Calculated properties

- CuAgHgSnTe4 (space group C2): PET-MAD-S 1.6 (machine-learned potential) energy of mixing from Cu2HgSnTe4 and Ag2HgSnTe4 in the I-42m structure -2.578 meV/atom